Q: What does PET-OMat-S+D3(BJ) (machine-learned potential) give for a neutral Se vacancy (site 1 of 2) in InGa3Se2S2 (space group P3m1) (32-atom cell, from the pure elements)?
A: The formation energy is 2.79 eV.